DFT results

complex of MoH2(O)2 with SiH3F formed when MoH(O)2F and SiH4 exchange ligands in the gas phase, S = 0 | ωB97X-D3(BJ) | Mo-F distance (bond that the reaction breaks): 2.42 Å | Mo-F Mayer bond order (bond that the reaction breaks): 0.14 | Si-H distance (bond that the reaction breaks): 2.82 Å | Si-H Mayer bond order (bond that the reaction breaks): 0.00 | Mo-H distance (bond that the reaction forms): 1.72 Å | Mo-H Mayer bond order (bond that the reaction forms): 0.92
Ga-Zn-O in the amorphous phase (Ga:Zn at. ratio 1:5), H atom (of a hydroxyl; nearest O at 0.983 and 1.89 Å; its O has Zn at 1.95 Å (which has 4 O), Zn at 2.00 Å (4 O)) at interstitial H (charge +1; as a hydroxyl; nearest metals Zn at 2.4 Å, Zn at 2.6 Å, Zn at 3.1 Å, Ga at 3.1 Å and Zn at 3.1 Å) | HSE06 on r2SCAN geometries (remark: such values missed their lab check, which had only other elements; a learned potential made the glass) | quadrupole coupling C_Q of ²H: 0.241 MHz | field-gradient asymmetry η: 0.09
polar orthorhombic (Pca21) Hf0.75Zr0.25O2 with Ti on 3.12% of the cation sites, unstressed, one Hf23Zr8TiO64 SQS, +P to −P along the lowest unconstrained path located, 32 f.u. switched | HSE06 on r2SCAN+rVV10 geometries (remark: not checked against measurements) | switching barrier: 68.3 meV per formula unit
MgSiO3 glass, reaction Si-O + HCl → Si-Cl + H-O of one molecule with one Si-O bond, one site selected for a low-lying product, d(Si–O) = 1.62 Å, attacked Si with 4 O neighbors, leaving O with 1 Si and 2 Mg, ∠ at O = 93° and 145° from this bond | PBE0-D3(BJ) on r2SCAN+rVV10 geometries (remark: the same calculation in r2SCAN+rVV10 missed its lab check on reaction energies; a learned potential made the glass; other bonds change too; the search is unsure in glasses with a metal; the molecule splits at another bond first) | reaction energy (from the free gas and the empty glass, negative if favourable): 0.10 eV